Computed values

With PBE0-D3(BJ)//ωB97X-D3(BJ), we obtain for the abstraction reaction Cl + Pt(acac)2 → HCl + Pt(CH3C(O)CHC(CH2)O)(acac) (gas phase) (acac: acetylacetonate) (remark: the same calculation in ωB97M-V missed its lab check on activation energies) an enthalpy of the doublet transition state relative to the separated reactants at 298 K of -36.4 kJ/mol.